crystal	symmetry	method	result
tetragonal TbFe₂C₂ (terbium iron carbide)	I4/mmm	DFT-r2SCAN	ρ 8.74 g/cc; ΔE vs. competing phases 159 meV/atom; Fermi-level density of states 0.45 per eV per atom
trigonal PbPtSe (lead platinum selenide)	P3₁21	DFT-PBEsol	ρ 11.70 g/cc; Fermi-level density of states 0.39 per eV per atom